1. Ga4Al2O9 (P-3c1): r²SCAN with independent particles and HSE06's gap, at 589 nm Δn at 589 nm (for hν < direct Eg) 0.025, real part of the refractive index at 589 nm (provided the direct gap exceeds the photon energy) 1.87
2. cubic ordered Mg0.75Zn0.25S (No. 215): r²SCAN with independent particles and HSE06's gap, at 589 nm Δn at 589 nm (for hν < direct Eg) 0.000, real part of the refractive index at 589 nm (provided the direct gap exceeds the photon energy) 2.10
3. InGaSe3 (P61): r²SCAN+rVV10 with independent particles and HSE06's gap, at 589 nm Δn at 589 nm (for hν < direct Eg) 0.082, real part of the refractive index at 589 nm (provided the direct gap exceeds the photon energy) 2.88
4. orthorhombic MgMnO4Si (No. 62): r²SCAN+U with independent particles and r²SCAN+U's gap, at 589 nm Δn at 589 nm (for hν < direct Eg) 0.006, real part of the refractive index at 589 nm (provided the direct gap exceeds the photon energy) 1.77
5. orthorhombic CaO3 (No. 41): r²SCAN with independent particles and HSE06's gap, at 589 nm Δn at 589 nm (for hν < direct Eg) 0.061, real part of the refractive index at 589 nm (provided the direct gap exceeds the photon energy) 1.71
6. orthorhombic Al8GeO14 (No. 26): r²SCAN with independent particles and HSE06's gap, at 589 nm Δn at 589 nm (for hν < direct Eg) 0.002, real part of the refractive index at 589 nm (provided the direct gap exceeds the photon energy) 1.63
7. CaCuV2O7 (P2/c): r²SCAN+U with independent particles and r²SCAN+U's gap, at 589 nm Δn at 589 nm (for hν < direct Eg) 0.341, real part of the refractive index at 589 nm (provided the direct gap exceeds the photon energy) 2.29
8. rhombohedral CaO2V (No. 166): r²SCAN+U with independent particles and r²SCAN+U's gap, at 589 nm Δn at 589 nm (for hν < direct Eg) 0.138, real part of the refractive index at 589 nm (provided the direct gap exceeds the photon energy) 2.36
9. rhombohedral beta-CCuNS: r²SCAN+rVV10 with independent particles and HSE06's gap, at 589 nm Δn at 589 nm (for hν < direct Eg) 0.714, real part of the refractive index at 589 nm (provided the direct gap exceeds the photon energy) 2.25
10. tetragonal AgAlMg2Te4 (No. 121): r²SCAN+rVV10 with independent particles and HSE06's gap, at 589 nm Δn at 589 nm (for hν < direct Eg) 0.047, real part of the refractive index at 589 nm (provided the direct gap exceeds the photon energy) 2.67
11. orthorhombic O5PTa (No. 62): r²SCAN with independent particles and HSE06's gap, at 589 nm Δn at 589 nm (for hν < direct Eg) 0.059, real part of the refractive index at 589 nm (provided the direct gap exceeds the photon energy) 1.83
12. orthorhombic AlInS2Se (No. 36): r²SCAN+rVV10 with independent particles and HSE06's gap, at 589 nm Δn at 589 nm (for hν < direct Eg) 0.068, real part of the refractive index at 589 nm (provided the direct gap exceeds the photon energy) 2.62
13. orthorhombic O4SnTi (No. 65): r²SCAN with independent particles and HSE06's gap, at 589 nm Δn at 589 nm (for hν < direct Eg) 0.209, real part of the refractive index at 589 nm (provided the direct gap exceeds the photon energy) 2.23
14. orthorhombic CaMnO3: r²SCAN with independent particles and HSE06's gap, at 589 nm Δn at 589 nm (for hν < direct Eg) 0.022, real part of the refractive index at 589 nm (provided the direct gap exceeds the photon energy) 2.87
15. tetragonal GeO5Sr3 (No. 108): r²SCAN with independent particles and HSE06's gap, at 589 nm Δn at 589 nm (for hν < direct Eg) 0.018, real part of the refractive index at 589 nm (provided the direct gap exceeds the photon energy) 1.83
16. cubic ordered Mg0.75Hg0.25Te (No. 215): r²SCAN with independent particles and G0W0's gap, at 589 nm Δn at 589 nm (for hν < direct Eg) 0.000, real part of the refractive index at 589 nm (provided the direct gap exceeds the photon energy) 2.60
17. double perovskite AlO6Sr2Ta (No. 225): r²SCAN with independent particles and HSE06's gap, at 589 nm Δn at 589 nm (for hν < direct Eg) 0.000, real part of the refractive index at 589 nm (provided the direct gap exceeds the photon energy) 2.01
18. calcite-type AlBO3: r²SCAN with independent particles and HSE06's gap, at 589 nm Δn at 589 nm (for hν < direct Eg) 0.067, real part of the refractive index at 589 nm (provided the direct gap exceeds the photon energy) 1.72
19. trigonal BaLi2Te2 (No. 164): r²SCAN+rVV10 with independent particles and HSE06's gap, at 589 nm Δn at 589 nm (for hν < direct Eg) 0.024, real part of the refractive index at 589 nm (provided the direct gap exceeds the photon energy) 2.42